Calculated properties

ZrN in Fm-3m, free-standing (111) slab, 3.04 nm thick,, 23 atomic layers, symmetric Zr termination by r²SCAN (remark: this method missed its lab check on elements' work functions; magnetic here, unlike the bulk, perhaps spuriously) → work function 4.28 eV